Computed values

Within transition-state theory on rev-vdW-DF2//r2SCAN+rVV10, the reaction Ru(EtCp)2 → C14H17Ru* + H* (by C-H scission; Ru(EtCp)2 = bis(ethylcyclopentadienyl)ruthenium) at a full inhibitor layer of aniline (bound by aniline → C6H6N* + ½ H2; 2.7 per nm²) on bare W(110) (1.48 nm² cell, gas at 10 Pa) (remark: not checked against measurements; the inhibitors move aside, over an unknown barrier; with estimated vibrations) is found to have a Arrhenius activation energy of the reaction from the adsorbed state (250 °C) of 1.25 eV, a log10 of the rate constant of the reaction from the adsorbed state in s⁻¹ (250 °C) of 0.5, a log10 of the reverse rate constant in s⁻¹ (250 °C) of 4.0 and a log10 of the reaction probability per collision (250 °C) of -10.4.
The reaction [C6H6N]* + HfCl4 → Cl* + [C6H6N]HfCl3 at a full inhibitor layer of aniline (bound by aniline + OH* → C6H6N* + H2O; 3.3 per nm²) on hydroxylated hexagonal La2O3(0001) (10.0 OH/nm²) (1.20 nm² supercell, gas pressure 10 Pa) was studied in transition-state theory on HSE06-D3(BJ)//r2SCAN+rVV10 (remark: not checked against measurements; from a constrained structure, not a true saddle; the constraint may raise the top; the products lie above the transition state; the slab has a lower form; the surface has many forms, and lower ones may exist; with estimated vibrations), where its Arrhenius activation energy of the reaction from the adsorbed state (250 °C) equals 0.28 eV, its log10 of the rate constant of the reaction from the adsorbed state in s⁻¹ (250 °C) equals 10.4 and its log10 of the reaction probability per collision (250 °C) equals -1.3.
Within transition-state theory on HSE06-D3(BJ)//r2SCAN+rVV10, the reaction Mo(PhEt)(PhEt·H)* + H2 → MoH(PhEt)* + PhEt·H2 on a-Ta2O5 at 4.7 OH nm⁻² with surface-bound O-Mo(PhEt)(PhEt·H)* from the bis(ethylbenzene)molybdenum + O-H* step that moves H onto a PhEt ring (1.27 nm² supercell, gas pressure 10 Pa) (remark: not checked against measurements; a lower path may exist; a structure isn't fully relaxed; includes a rearrangement of the surface; its electronic state is in doubt; one patch of a glass that a learned potential made; the precursor's own reaction is doubtful; the reference surface isn't in its lowest form; the saddle may be that of another motion; the slab has a lower form; the surface rearranged as it relaxed) is found to have a Arrhenius activation energy of the reaction from the adsorbed state (250 °C) of 1.16 eV and a log10 of the rate constant of the reaction from the adsorbed state in s⁻¹ (250 °C) of 2.2.
The reaction [C4H9O3P]H* + HfCl4 → [C4H9O3P]HfCl3* + HCl at a full inhibitor layer of butylphosphonic acid (bound by BuPO3H2 + OH* → PC4H10O3* + H2O; 1.4 per nm²) on amorphous WO3 with 4.1 OH per nm² (a model of tungsten's native oxide) (1.46 nm² cell, gas at 10 Pa) was studied in transition-state theory on ωB97M-V//r2SCAN+rVV10 (remark: not checked against measurements; an unconfirmed saddle; one patch of a glass that a learned potential made; with estimated vibrations), where its Arrhenius activation energy of the reaction from the adsorbed state (250 °C) equals 0.51 eV, its log10 of the rate constant of the reaction from the adsorbed state in s⁻¹ (250 °C) equals 8.1 and its log10 of the reaction probability per collision (250 °C) equals 0.0.
The reaction C6H9* + H2 → BuCCH + H* at a full inhibitor layer of 1-hexyne (bound by BuCCH → C6H9* + ½ H2; 5.6 per nm²) on bare TiN(100) (1.78 nm² cell, gas at 10 Pa) was studied in transition-state theory on r2SCAN+rVV10 (remark: this method missed its lab check on layers' densities and losses; may be too slow, as its settled product isn't used), where its Arrhenius activation energy of the reaction from the adsorbed state (250 °C) equals 0.55 eV, its log10 of the prefactor of the reaction from the adsorbed state in s⁻¹ (250 °C) equals 12.1, its log10 of the rate constant of the reaction from the adsorbed state in s⁻¹ (250 °C) equals 6.8, its log10 of the reverse rate constant in s⁻¹ (250 °C) equals 11.9, its Arrhenius activation energy of desorption of the gaseous product (250 °C) equals 1.34 eV and its log10 of the prefactor of desorption of the gaseous product in s⁻¹ (250 °C) equals 18.4.
Within transition-state theory on r2SCAN+rVV10, the reaction HfCp(OMe)3 → Hf(C5H5)(OMe)2* + OMe* (HfCp(OMe)3 = (cyclopentadienyl)trimethoxohafnium) at a full inhibitor layer of acetylacetone (enol) (bound by Hacac → C5H7O2* + ½ H2; 2.7 per nm²), less one molecule per cell, on clean copper (111) surface (1.48 nm² supercell, gas pressure 10 Pa) (remark: not checked against measurements; a lower path may exist; the inhibitors move aside, over an unknown barrier; with estimated vibrations) is found to have a Arrhenius activation energy of the reaction from the adsorbed state (250 °C) of 0.68 eV, a log10 of the prefactor of the reaction from the adsorbed state in s⁻¹ (250 °C) of 13.1, a log10 of the rate constant of the reaction from the adsorbed state in s⁻¹ (250 °C) of 6.6, a log10 of the reverse rate constant in s⁻¹ (250 °C) of 11.4 and a log10 of the forward rate per site in s⁻¹, ignoring the reverse reaction (250 °C) of -1.6.
The reaction Ru(cymene)(chd) → Ru(cymene)* + chd* (Ru(cymene)(chd) = (1,3-cyclohexadiene)(p-cymene)ruthenium) on clean cobalt (0001) surface (1.47 nm² supercell, gas pressure 10 Pa) was studied in transition-state theory on rev-vdW-DF2//r2SCAN+rVV10 (remark: this method missed its lab check on sticking probabilities; a lower, reacted state exists), where its Arrhenius activation energy of the reaction from the adsorbed state (250 °C) equals 0.96 eV, its log10 of the rate constant of the reaction from the adsorbed state in s⁻¹ (250 °C) equals 4.6, its log10 of the reverse rate constant in s⁻¹ (250 °C) equals -10.6 and its log10 of the reaction probability per collision (250 °C) equals -2.9.
The reaction MoOCl4 → MoOCl4 (which only trades Cl with the surface, and is left with no bond to it) on Si(100)-(2×1), with one Cl on each dimer atom (1.18 nm² cell, gas at 10 Pa) was studied in transition-state theory on optB88-vdW//r2SCAN+rVV10 (remark: r2SCAN+rVV10 missed its lab check on sticking probabilities; the saddle covers only part of the step), where its Arrhenius activation energy of the reaction from the adsorbed state (250 °C) equals 0.96 eV, its log10 of the rate constant of the reaction from the adsorbed state in s⁻¹ (250 °C) equals 2.5 and its log10 of the forward rate per site in s⁻¹, ignoring the reverse reaction (250 °C) equals -5.4.
The reaction [C6H5N]H* + HfCl4 → [C6H5N]HfCl3* + HCl at a full inhibitor layer of aniline (bound by aniline → C6H6N* + ½ H2; 2.4 per nm²) on clean tantalum (110) surface (1.23 nm² supercell, gas pressure 10 Pa) was studied in transition-state theory on rev-vdW-DF2//r2SCAN+rVV10 (remark: not checked against measurements; with estimated vibrations), where its Arrhenius activation energy of the reaction from the adsorbed state (250 °C) equals 1.26 eV, its log10 of the rate constant of the reaction from the adsorbed state in s⁻¹ (250 °C) equals 1.0 and its log10 of the reaction probability per collision (250 °C) equals -10.0.
Within transition-state theory on r2SCAN+rVV10, the reaction C2F3O2* + H2 → CF3COOH + H* at a full inhibitor layer of CF3COOH (bound by CF3COOH → C2O2F3* + ½ H2; 6.3 per nm²) on clean ruthenium (0001) surface (1.57 nm² supercell, gas pressure 10 Pa) (remark: this method missed its lab check on layers' densities and losses) is found to have a Arrhenius activation energy of the reaction from the adsorbed state (250 °C) of 0.87 eV, a log10 of the prefactor of the reaction from the adsorbed state in s⁻¹ (250 °C) of 12.7, a log10 of the rate constant of the reaction from the adsorbed state in s⁻¹ (250 °C) of 4.3, a log10 of the reverse rate constant in s⁻¹ (250 °C) of 8.1, a Arrhenius activation energy of desorption of the gaseous product (250 °C) of 0.70 eV and a log10 of the prefactor of desorption of the gaseous product in s⁻¹ (250 °C) of 19.4.
The reaction Ru(EtCp)(C7H8)* + H2 → RuH(C7H8)* + EtCpH on wurtzite CoO(0001) with 5.7 bridging OH per nm² (a model of cobalt's native oxide), carrying the product of Ru(EtCp)2 → C14H17Ru* + H* (by C-H scission, and then H2O leaves to the gas, taking the surface's OH with it) (1.40 nm² supercell, gas pressure 10 Pa) was studied in transition-state theory on rev-vdW-DF2//r2SCAN+rVV10 (remark: not checked against measurements; a higher saddle may lie on the way; a lower path may exist; a spin crossing wasn't calculated; the precursor's own reaction is doubtful; this method nearly closes the oxide's gap), where its Arrhenius activation energy of the reaction from the adsorbed state (250 °C) equals 1.30 eV, its log10 of the rate constant of the reaction from the adsorbed state in s⁻¹ (250 °C) equals -2.2, its log10 of the reverse rate constant in s⁻¹ (250 °C) equals 10.2 and its log10 of the reaction probability per collision (250 °C) equals -14.8.
Within transition-state theory on ωB97M-V//r2SCAN+rVV10, the reaction MoH(C5H5)2* + H2 → MoH2(C5H5)2* + H* (with that H on an atom that held the fragment, and then MoC10H12 leaves to the gas) on β-Si3N4(0001) with 6.0 OH and 6.0 NH per nm², carrying the product of O-H* + MoCp2H2 → O-MoH(C5H5)2* + H2 (1.50 nm² supercell, gas pressure 10 Pa) (remark: not checked against measurements; the slab has a lower form) is found to have a Arrhenius activation energy of the reaction from the adsorbed state (250 °C) of 1.53 eV, a log10 of the rate constant of the reaction from the adsorbed state in s⁻¹ (250 °C) of -4.3, a log10 of the reverse rate constant in s⁻¹ (250 °C) of -3.6, a Arrhenius activation energy of desorption of the gaseous product (250 °C) of 0.88 eV, a log10 of the rate constant of desorption of the gaseous product in s⁻¹ (250 °C) of 9.9 and a log10 of the reaction probability per collision (250 °C) of -16.8.
The reaction Mo(C6H6)* + H2 → Mo(H2)* + C6H6 (with the co-reactant's H-H bond parted) on Mo(C6H6)* on a-TiO2 (4.1 OH/nm², formed via Mo(C6H6)2 → Mo(C6H6)* + C6H6) (1.46 nm² supercell, gas pressure 10 Pa) was studied in transition-state theory on optB88-vdW//r2SCAN+rVV10 (remark: not checked against measurements; a lower path may exist; a spin crossing wasn't calculated; one patch of a glass that a learned potential made; the precursor's own reaction is doubtful), where its Arrhenius activation energy of the reaction from the adsorbed state (250 °C) equals 1.02 eV, its log10 of the rate constant of the reaction from the adsorbed state in s⁻¹ (250 °C) equals 3.2 and its log10 of the reaction probability per collision (250 °C) equals -9.7.
The reaction C6H15Si* + H2 → C6H16Si + H* at a full inhibitor layer of butyl(dimethylamino)dimethylsilane (bound by SiMe2(nBu)(NMe2) + H* → SiC6H15* + C2H7N; 2.1 per nm²) on amorphous SiO2 with 4.1 OH per nm² (1.45 nm² cell, gas at 10 Pa) was studied in transition-state theory on HSE06-D3(BJ)//r2SCAN+rVV10 (remark: r2SCAN+rVV10 missed its lab check on layers' densities and losses; one patch of a glass that a learned potential made; the slab has a lower form), where its Arrhenius activation energy of the reaction from the adsorbed state (250 °C) equals 2.52 eV, its log10 of the rate constant of the reaction from the adsorbed state in s⁻¹ (250 °C) equals -13.0, its log10 of the reverse rate constant in s⁻¹ (250 °C) equals -1.0, its log10 of the rate constant of desorption of the gaseous product in s⁻¹ (250 °C) equals 12.9 and its log10 of the reaction probability per collision (250 °C) equals -27.7.
Within transition-state theory on r2SCAN+rVV10, the reaction Si-H* + HfCp(NMe2)3 → Si-Hf(C5H5)(NMe2)2* + HNMe2 (HfCp(NMe2)3 = (cyclopentadienyl)tris(dimethylamido)hafnium) on H/4H-SiC(0001) (one H on every first-layer Si) (0.98 nm² supercell, gas pressure 10 Pa) (remark: this method missed its lab check on sticking probabilities; from a constrained structure, not a true saddle; on the hexagonally stacked one of this polytype's two terraces; with estimated vibrations) is found to have a Arrhenius activation energy of the reaction from the adsorbed state (250 °C) of 1.85 eV, a log10 of the prefactor of the reaction from the adsorbed state in s⁻¹ (250 °C) of 10.5, a log10 of the rate constant of the reaction from the adsorbed state in s⁻¹ (250 °C) of -7.3 and a log10 of the reaction probability per collision (250 °C) of -21.1.
The reaction O-H* + GaCl3 → O-GaCl2* + HCl on amorphous HfO2 with 6.7 OH/nm² (1.19 nm² supercell, gas pressure 10 Pa) was studied in transition-state theory on HSE06-D3(BJ)//r2SCAN+rVV10 (remark: r2SCAN+rVV10 missed its lab check on sticking probabilities; a lower path may exist; an upper limit; includes a surface proton's move; one patch of a glass that a learned potential made; the products lie above the transition state; the saddle covers only an earlier part of the step; with estimated vibrations), where its Arrhenius activation energy of the reaction from the adsorbed state (250 °C) equals 1.20 eV and its log10 of the rate constant of the reaction from the adsorbed state in s⁻¹ (250 °C) equals 0.7.